Compound	Space group	System	Theory	Remark	Result
amorphous indium zinc oxide with an atomic In:Zn ratio of 1:1	-	O atom (bonded to 2 In and 2 Zn; 3.12 Å from the defect) at an O vacancy (charge 0; the missing O was bonded to 2 In and 2 Zn; nearest metals In at 1.4 Å, Zn at 1.7 Å, In at 2.6 Å, Zn at 2.7 Å and Zn at 3.0 Å)	DFT (r2SCAN)	not checked against measurements; a learned potential made the glass; it may ionize in a larger cell; with the core hole its sign may differ	initial-state chemical shift of the O 1s binding energy from its mean in the defect-free film 0.28 eV; change in the atom's initial-state O 1s binding energy on introducing the defect 0.09 eV
diamond-cubic Ge	Fd-3m	As on Ge's site next to P on Ge's site, net spin 0 μB at charge +2 and 1 μB at charge +1	r2SCAN + one-dimensional multiphonon theory with HSE06 coupling	the pair isn't bound at some charges; from an extrapolated curve; other routes probably dominate; such values missed their lab check badly, and real capture can be far faster	direct non-radiative multiphonon capture cross-section for electrons at room temperature, defect initially in charge state +2 1.6e-14 cm²
interstitial oxygen near the interface between amorphous HfO$_{2}$ and the underlying amorphous SiO$_{2}$	-	5.0 Å into the amorphous SiO2 from interface 1, bonded to 1 O + 1 Si at charge 0, bonded to 2 Si at charge -2	hybrid DFT (HSE06)	one site in one model; this method missed its lab check	isotropic O-17 hyperfine coupling constant of the atom with the largest spin density, charge state -1 -43.3 MHz
H-terminated Si(100)-(2×1) with one H per dimer atom	-	reaction Si-H* + Ti(NMe2)4 → Si-NMe2* + TiH(NMe2)3 (ligand's swap with surface hydrogen), 1.18 nm² cell	transition-state theory on HSE06-D3(BJ)//r2SCAN+rVV10	not checked against measurements; the products lie above the transition state	log10 of the first-order rate constant in s⁻¹ for barrier crossing from the adsorbed state at 100 °C -0.8; log10 of the first-order rate constant in s⁻¹ for barrier crossing from the adsorbed state at 200 °C 2.0; log10 of the first-order rate constant in s⁻¹ for barrier crossing from the adsorbed state at 300 °C 3.8; log10 of the first-order rate constant in s⁻¹ for barrier crossing from the adsorbed state at 400 °C 5.0
amorphous In-Ga-Zn-O (In:Ga:Zn = 1:4:1)	-	O atom (neighbours Ga at 1.90 Å (which has 4 O), Ga at 1.92 Å (4 O), In at 2.08 Å (4 O); 2.44 Å from the defect) at an O vacancy (charge 0; the missing O was bonded to 3 Ga; nearest metals Ga at 1.4 Å, Ga at 1.7 Å, Ga at 2.0 Å, Ga at 3.3 Å and Ga at 3.7 Å), 1 eV broadening, energy scale calibrated to ZnO's measured peak	r2SCAN with a full core hole	not checked against measurements; a learned potential made the glass; includes a lasting rearrangement of the glass	O K-edge XANES peak height (absolute cross section, peak 1 of 4) 1.13 Mb; σ$_{peak}$ (O K-edge, 2nd of 4 peaks) 0.88 Mb; oxygen K-edge X-ray absorption cross section at peak 3 of 4 1.22 Mb; O K-edge XAS peak cross-section (peak 4 of 4) 0.38 Mb
wurtzite GaN	P63mc	Sc on Ga's site next to a vacancy of N, charge +2, spin 1/2, about Cs symmetry, nucleus: N with 4 Ga at 1.90 to 1.98 Å, 3.73 Å from the atom with the most spin, mean of 4 alike	DD-PBE0 on HSE06 geometries	-	a$_{iso}$(¹⁴N) 5.72 MHz; ¹⁴N dipolar HFCC A$_{dip}$ (A∥ = A$_{iso}$ + 2A_dip) 1.79 MHz; ¹⁴N quadrupole coupling constant e²qQ/h 0.72 MHz; local spin population from Voronoi analysis 0.034 electrons
amorphous indium gallium oxide with an atomic In:Ga ratio of 1:5	-	Ga atom (bonded to 4 O at 1.82 to 1.91 Å), defect-free, quenched sample 4	HSE06 on r2SCAN geometries	such values missed their lab check; a learned potential made the glass; the sign means little, as η is near 1	⁷¹Ga QCC (C_Q) 23.3 MHz
α-aluminium oxide	-	La$_{Al}$-Ga$_{Al}$, charge +2, spin 1, about C1 symmetry, nucleus: O with 4 Al at 1.87 to 2.24 Å and 1 O at 2.11 Å, 7.3 Å from the atom with the most spin	r2SCAN on HSE06 geometries	in a test radical the isotropic part was over 25% off the all-electron value	Fermi contact hyperfine coupling a$_{iso}$ of ¹⁷O -39.2 MHz; anisotropic part b of the ¹⁷O hyperfine interaction (A∥ = a$_{iso}$ + 2b) -40.5 MHz
elementary step Al(CH$_{3}$)$_{2}$Cl* → Al(CH$_{3}$)Cl* + CH$_{3}$* over Al/Cu-terminated CuAl$_{2}$(101) (θ phase)	-	-	harmonic transition-state theory on RPBE//rev-vdW-DF2	-	log10(k$_{1}$/s⁻¹), forward step, T = 200 °C 7.3; log10(k$_{1}$/s⁻¹), forward step, T = 300 °C 8.2; log10(k$_{1}$/s⁻¹), forward step, T = 400 °C 8.8; log10 of the backward rate constant in site⁻¹ s⁻¹ at 300 °C and unit coverages 8.1; reactive sticking coefficient at 300 °C (log10) -5.1
reaction Ni(iPr-amd)2* → Ni(iPr-amd)* + iPr-amd* on Ni/Si-terminated NiSi(111) precovered with 3.9 Cl per nm²	-	1.54 nm² cell, iPr-amd: N,N'-diisopropylacetamidinate	harmonic transition-state theory on r2SCAN+rVV10//rev-vdW-DF2	the same calculation in rev-vdW-DF2 missed its lab check on clean surfaces' barriers; the saddle has no imaginary mode on a rigid slab; the layer rearranges into a higher form than its reference, and a lower one may exist; the search may have missed a lower arrangement of the layer; may be too fast, as any rise to the separated fragments isn't counted	common logarithm of the reaction probability per surface collision from the gas phase at 300 °C, layer blocking not included 0.0
surface-hydroxylated m-HfO$_{2}$(001) (7.6 OH_br/nm²)	-	C atom (bonded to 3 H and O) of intact adsorbed MeOH, coverage 0.95 per nm²	PBEsol ΔSCF on r2SCAN+rVV10 geometries	its lab check passed, but had no case like this	C 1s BE (vs. E$_{vac}$ of the adsorbate-free surface, one-point calibration to experiment) 292.02 eV
grain boundary diffusion of Mg along the Σ5 (310)[001] symmetric tilt grain boundary in fcc Cu	-	-	RPBE	the same calculation in r2SCAN missed its lab check; may depend on the cell's width	activation energy for diffusion along [001] (including any defect formation energy) 1.44 eV; change in diffusion activation energy from bulk to boundary (direction of lowest activation energy) -0.11 eV; segregation-corrected activation energy difference, Q$_{gb}$ + E$_{seg}$ − Q$_{bulk}$ (easiest direction) -0.90 eV
amorphous gallium zinc oxide with an atomic Ga:Zn ratio of 1:1	-	O atom (bonded to 1 Ga and 3 Zn; 3.43 Å from the defect) at an O vacancy (charge 0; the missing O was bonded to 1 Ga and 2 Zn; nearest metals Ga at 1.5 Å, Zn at 1.6 Å, Zn at 1.7 Å, Zn at 3.5 Å and Zn at 3.6 Å)	LAK on r2SCAN geometries	such values missed their lab check; a learned potential made the glass	¹⁷O NMR quadrupolar coupling parameter C_Q -4.48 MHz
CH$_{2}$CHCH$_{2}$-precovered Ir(211) (1.8 CH$_{2}$CHCH$_{2}$ per nm²) with adsorbed HCOO	-	1.09 nm² cell	rev-vdW-DF2	-	q$_{ads}$ (Bader) -0.55 e; ΔΦ$_{ads}$ -0.10 eV; highest harmonic vibrational frequency of the adsorbate 2970 cm-1
vanadium mononitride	P-6m2	iridium diffusion by exchange with a vacancy, on V's site, paired with a vacancy of V	RPBE on r2SCAN geometries	the same calculation in r2SCAN missed its lab check	activation energy of diffusion at a fixed vacancy concentration 2.09 eV
HF$_{2}$⁻ attack on a Ti(OH)$_{3}$-OTi(OH)$_{3}$ cluster representing TiO$_{2}$ with Ti–O bond rupture in aqueous medium	-	6 further explicit waters, etchant at 1 mol/L, a path on which the metal first binds the new group	ωB97M-V/SMD//B3LYP-D4	this method missed its lab check; includes the metal's uptake of water; the metal may hold too few waters; forms with a further bridge, which can be much lower, were left out	ΔG of the reactant complex vs. separated reactants (25 °C) -9.8 kJ/mol; Gibbs energy of activation Δ‡G for TS1 measured from the isolated reactants (formation of the Ti-F bond, 25 °C) -4.6 kJ/mol; ΔG for forming the first intermediate, with the bond unbroken and a new non-water ligand on the metal, from the separate reactants at 25 °C -34.5 kJ/mol; Gibbs free energy change ΔG on going from the separated reactants to the second TS (Ti–F bond formation) at 25 °C -15.0 kJ/mol; free energy of intermediate 2, with the bond unbroken and a new non-aqua ligand on the metal centre, relative to the isolated reactants at 25 °C -58.9 kJ/mol; Gibbs free energy change from the isolated reactants to transition state 3 (titanium–oxygen bond scission) at 25 °C -25.7 kJ/mol
aqueous cleavage of the Sn-O bond of Sn(CH3)(OH)2-OSn(OH)2CH3 (a cluster model of a tin-oxo resist) by oxalic acid	-	3 further explicit waters, etchant at 1 mol/L, a path on which the metal first binds the new group	B3LYP-D4/C-PCM	this method missed its lab check; the metal has fewer neighbors than in many solids, so may react far more easily than its film; the metal may hold too few waters; ωB97M-V's barriers on metals are below measured ones; forms with a further bridge, which can be much lower, were left out	ΔG at 25 °C from the lower to the upper of the two points defining the ωB97M-V barrier 35.4 kJ/mol
Al-doped wurtzite CdSe (P6₃mc) with 6.25% of the Cd sites replaced by Al (1.1×10²¹ cm⁻³)	-	periodic array of neutral dopants, at the undoped r2SCAN+rVV10 lattice, no spin-orbit coupling	LAK on r2SCAN geometries	not checked against measurements	Ω$_{cell}$ × rms electron–dopant matrix element M$_{kk}$′ for k and k′ 0.45 Å⁻¹ apart at 0.98 eV from the band edge 100 eV Å³
ZnSe (F-43m) with N on 1.56% of the Se sites (3.4×10²⁰ cm⁻³)	-	periodic array of neutral dopants, at the undoped r2SCAN lattice, no spin-orbit coupling	DFT (r2SCAN)	not checked against measurements	doped-to-undoped band velocity ratio at the Fermi surface, corrected for supercell band folding 0.96; Fermi-surface spectral weight of the unfolded band 96 %; relative N weight in the band's Fermi-surface states 2.0 %; pre-doping band weight on the replaced atom at E$_{F}$ 1.2 %
O vacancy with added H and F near the interface of Al2O3 on GaN(0001)	-	0.8 Å into the amorphous Al2O3 from interface 1, the Ga face, (0001), of GaN against Al2O3	DFT (r2SCAN)	one site in one model; a lower structure may be missing; not checked against measurements	E$_{bind}$ (free H and F atom reference, >0 = bound), q = +2 in both initial and final states 8.50 eV; binding energy (positive if bound) relative to a free H atom and a free F atom (Fermi level at the VBM of GaN) 8.50 eV; binding energy (positive if bound) relative to a free H atom and a free F atom (Fermi level at mid-gap of GaN) 8.50 eV
ruthenium aluminide	Pm-3m	germanium atoms randomly occupying aluminum lattice sites, 11.8 per 100 lattice sites, or 24% of the Al sites	LDA on PBEsol geometries	-	density of states at the Fermi level 0.72 states/(eV atom)
reaction Sc(N(CH3)2)3(g) + 3 SiH2I2(g) → ScSi(s) + 2 SiHI3(g) + 3 CH3NCH2(g) + 7/2 H2(g)	-	-	RPBE//rev-vdW-DF2	this method missed its lab check, putting depositions too far uphill	E$_{elec}$(products) − E$_{elec}$(reactants) 2.48 eV; Gibbs reaction energy at 200 °C, all gases at 1 bar each -0.70 eV; Gibbs reaction energy at 300 °C, all gases at 1 bar each -1.25 eV; Gibbs reaction energy at 400 °C, all gases at 1 bar each -1.82 eV
a-InGaZnO$_{4}$ (low density, 5.53 g/cc)	-	Zn atom (bonded to 5 O; 2.41 Å from the defect) at interstitial H (charge +1; as a hydroxyl; nearest metals Zn at 2.4 Å, Ga at 2.7 Å, Zn at 2.8 Å, Ga at 2.8 Å and Zn at 2.9 Å)	DFT (r2SCAN)	such values missed their lab check; a learned potential made the glass	⁶⁷Zn C_Q -25.2 MHz; EFG asymmetry parameter η 0.40
reaction 13/2 [AlH(CH3)2]2(g) + [NiCl2]2(g) → Ni2Al3(s) + 6 Al(CH3)3(g) + 4 Al(CH3)2Cl(g) + 13/2 H2(g)	-	-	ωB97M-V with measured sublimation enthalpies and rev-vdW-DF2's formation energy of the solid	this method missed its lab check	reaction enthalpy at 298 K -5.09 eV